## Si-terminated NiSi₂(111) with B at the transition state for inward diffusion, B coverage 2.0 × 10¹⁴ cm⁻², lowest-energy adsorption site ↔ lowest-energy subsurface site no deeper than 2.58 Å
rev-vdW-DF2 results
remark: rough, as the saddle is mainly a motion of other atoms; the saddle leads to a state with a displaced host atom
lower frequency of the two B modes orthogonal to the reaction coordinate in a rigid host: 418 1/cm
wavenumber ν̃ of the higher of two localised B modes across the path in a static lattice: 655 1/cm